First-principles data

When the reaction Ir(C2H4)2(acac)* → Ir(C2H4)2* + acac* on Ir(111) precovered with 11.2 Al per nm² (1.61 nm² cell, acac: acetylacetonate) is calculated with r2SCAN+rVV10//rev-vdW-DF2 (remark: the same calculation in rev-vdW-DF2 missed its lab check on clean surfaces' barriers; the surface itself rearranges; the search may have missed a lower arrangement of the layer; DFT didn't follow the whole path), the transition-state level on the energy profile, with the gas-phase reactant as zero is -3.93 eV.
We ran RPBE//rev-vdW-DF2 on the reaction Ru(Me-amd)2(CO)2* → Ru(CH3NC(CH3)NCH2)(Me-amd)(CO)2* + H* on Ru(0001) precovered with 10.1 H per nm² (1.59 nm² cell, Me-amd: N,N'-dimethylacetamidinate) (remark: a stray imaginary mode, so a lower structure may lie near; the search may have missed a lower arrangement of the layer) and found that its transition-state level on the energy profile, with the gas-phase reactant as zero is 1.15 eV.
When the dissociation of adsorbed Mo(N(CH3)2)4 into adsorbed Mo(N(CH3)2)3 and adsorbed N(CH3)2 on Mo(321) carrying 5.4 Si atoms per nm² (slab cell with a surface area of 1.67 nm²) is calculated with RPBE//rev-vdW-DF2 (remark: the barrier may be too high, as the path starts above the reactants' lowest state; only an estimate, as no saddle converged), the transition-state level on the energy profile, with the gas-phase reactant as zero is 1.21 eV.